At the DFT-HSE06 level, Ca8Te3SeH8 [C2/m] shows a calculated band gap of 2.01 eV.